Computed values

[rev-vdW-DF2] CH3CH2CH2 on Ru(10-15): d_min(C–Ru), adsorbate C to surface Ru = 2.17 Å, d_min(H–Ru), adsorbate H to surface Ru = 1.86 Å, max. C-C bond length (adsorbate) = 1.52 Å, adsorbate C–H bond length = 1.21 Å